First-principles data

Calculations on a Ge$_{B}$ center in zincblende BP with r2SCAN meta-GGA yield a r$_{min}$(Ge–P), charge state q = +1 of 2.19 Å and an off-center displacement of Ge (charge state +1) of 0.03 Å.